Crystal & Symmetry & Theory & Result \\
\hline
Nb3Te4Se2 & C2/m & r2SCAN+rVV10 & magnetic moment 0.00 μ_B/atom \\
Zn$_2$Mo$_3$O$_8$ & #186 & DFT (r2SCAN) & mass density 6.36 g/cm3; energy relative to competing phases -31 meV atom⁻¹; atomisation energy per atom 5.27 eV per atom \\